Calculated properties

Crystal	Space group	System	Theory	Remark	Result
gaseous pentakis(dimethylamido)niobium (Nb(NMe2)5)	-	Nb atom (bonded to 5 N), free gas-phase molecule	r²SCAN on r²SCAN+rVV10 geometries	-	ground-state partial charge on Nb from Bader analysis 2.43 e; final-state Bader charge of Nb, including the core-hole charge 2.15 e
single Nb atom on freestanding pristine monolayer 1T-PtSe2	-	where the adatom comes to rest	r²SCAN+rVV10	-	net Bader charge of Nb 1.68 e; Hirshfeld moment on Nb 0.60 μ_B; net magnetic moment (spin) 1 μ_B; minimum Nb–Pt distance 2.46 Å; minimum Nb–Se distance 2.48 Å
W	Im-3m	Nb on W's site at the top of the slip by 1/2[1-11] on (110)	DFT (r2SCAN)	-	niobium Bader net charge at the nearest site to the fault plane 0.81 e; nearest-neighbor distance of Nb on the site nearest the fault plane 2.766 Å; Bader charge of Nb far from the fault 0.84 e; distance between Nb and its closest neighboring atom, far from the fault 2.76 Å; relaxation volume Ω_rel in the bulk-like region distant from the fault 1.7 Å^3
one Nb atom on free-standing monolayer 1T-PtS2 with one S vacancy in the upper face	-	where it lands from above	r²SCAN+rVV10	-	net Bader charge of Nb 1.40 e; Hirshfeld moment on Nb 0.98 μ_B; net magnetic moment (spin) 1 μ_B; minimum Nb–Pt distance 2.45 Å
niobium monocarbide	#225	-	DFT (r2SCAN)	-	Bader charge of Nb (on the site beside 6 C) 1.83 e; Bader charge of C (on the site beside 6 Nb) -1.83 e
Nb/1T-ZrS2 monolayer with one upper-face S monovacancy (one Nb atom, no substrate)	-	deposited from above, final relaxed position	r²SCAN+rVV10	-	net Bader charge of Nb 0.57 e; Hirshfeld moment on Nb 0.76 μ_B; net magnetic moment (spin) 1 μ_B; minimum Nb–S distance 2.37 Å; minimum Nb–Zr distance 2.96 Å
MoSi2	I4/mmm	Nb on Mo's site at the stacking fault on (110), with a shift of 1/4[1-11]	DFT (r2SCAN)	-	niobium Bader net charge at the nearest site to the fault plane 0.76 e; nearest-neighbor distance of Nb on the site nearest the fault plane 2.586 Å; Bader charge of Nb far from the fault 0.75 e; distance between Nb and its closest neighboring atom, far from the fault 2.615 Å; relaxation volume Ω_rel in the bulk-like region distant from the fault 3.4 Å^3
interstitially incorporated Nb in amorphous WN	-	relaxation started from the biggest holes in the network, averaged over sites	DFT (r2SCAN)	a learned potential made the glass	q_Bader(Nb) at the energy minimum 1.81 e; V_Bader(Nb) at the energy minimum 11.8 Å^3; m_Nb at the local minimum 0.0 μ_B; minimum interatomic distance to Nb at its resting site 2.03 Å